When Ti4Mn4Si7 [I4/mmm] is calculated with r²SCAN, the enthalpy of formation is -0.58 eV atom⁻¹.